[MEAM (force field)] Cr3Mn4 in I4/mmm: softest optical mode frequency at q = 0 (negative if unstable) = 104.0 cm-1
[PBEsol] orthorhombic Ba3SiCl2 in Immm: softest optical mode frequency at q = 0 (negative if unstable) = 61.01 cm-1
[MACE-MPA-0 (machine-learned potential)] hexagonal FeAl6Si2 in P-62m: softest optical mode frequency at q = 0 (negative if unstable) = 130.7 cm-1
[PBEsol] hexagonal BaMo3Te3 in P63/m: softest optical mode frequency at q = 0 (negative if unstable) = 54.67 cm-1
[PBEsol] hexagonal ordered SrZnGe0.5Sn0.5 in P-6m2: softest optical mode frequency at q = 0 (negative if unstable) = 53.76 cm-1
[PBEsol] LiCrSe2 in R-3m: softest optical mode frequency at q = 0 (negative if unstable) = 145.6 cm-1
[PET-OMat-S (machine-learned potential)] trigonal ordered Hf1.5Zr0.5BiAs in P3m1: softest optical mode frequency at q = 0 (negative if unstable) = 61.82 cm-1
[SevenNet-l3i5 (machine-learned potential)] tetragonal Ti4Ru5Ge in P4/mmm: softest optical mode frequency at q = 0 (negative if unstable) = 54.31 cm-1
[PBEsol] tetragonal MgScZr in P4/nmm: softest optical mode frequency at q = 0 (negative if unstable) = 72.37 cm-1
[PBEsol] Ti5Ru4Cu in P4/m: softest optical mode frequency at q = 0 (negative if unstable) = 106.9 cm-1
[PBEsol] orthorhombic Y6Zn5Al in Cmmm: softest optical mode frequency at q = 0 (negative if unstable) = 56.63 cm-1
[PET-MAD-S 1.6 (machine-learned potential)] orthorhombic Au5Ag6Sn in Immm: softest optical mode frequency at q = 0 (negative if unstable) = 51.62 cm-1